Simulation summary

RuScH (100) [Pmma, no. 51]; DFT-r2SCAN; surface energy 2.16 J/m²
3C-BN voltage-blocking layer 6 µm thick with a dopant concentration of 2·10¹⁵ cm⁻³; VASP (PBE); breakdown voltage 2200 V; field at which electrons ionise 10⁴ times per cm 7.30 MV/cm; holes' ionisation threshold 6.45 eV
beryllium dihydroxide [C2, no. 5]; r2SCAN+rVV10; formation energy -1.81 eV per atom [experiment: Be(OH)2 (P212121): formation enthalpy -902.5 kJ/mol, or -1.871 eV/atom (298 K)]
ordered CuAlSe0.5S1.5 [Pm, no. 6]; DFT-HSE06; calculated least direct gap 2.40 eV
GaPtYb (210) [Pnma, no. 62]; RPBE; barrier to splitting adsorbed CO in RPBE 2.20 eV; barrier to splitting gaseous CO in RPBE 1.33 eV; energy of CO's fragments side by side in RPBE 0.19 eV; transition-state energy for splitting CO in RPBE 1.33 eV; adsorption energy of whole CO in RPBE -0.88 eV
GaN: GaN with 1 O and 3 H added, and 1 Ga and 1 N removed, in charge state +1, structure e50819; our DFT code (PBEsol); energy from the start 0.10 eV
Ti3Nb2Ga3 [P63/mcm]; DFT-r2SCAN; formation energy -0.42 eV per atom
TiCu3NaSe4 [P-43m, no. 215]; DFT-r2SCAN; density 4.77 g/cm³; energy above competing phases 0 meV/atom; cohesive energy 3.86 eV/atom
PbPd2Y2Dy3 [C2/m, no. 12]; DFT-r2SCAN; volume 26.2 Å³ per atom
AlGaPS [P-3m1, no. 164]; optB86b-vdW; formation energy -0.70 eV per atom
HfO2: the (−111) surface of monoclinic HfO2 with 2 F and 1 H added, structure a30c7d; DFT-r2SCAN; energy from the start -2.22 eV
rhombohedral chromic chloride; r2SCAN+rVV10; formation energy -1.59 eV per atom [experiment: CrCl3 (phase not stated): formation enthalpy -556.5 kJ/mol (298 K)]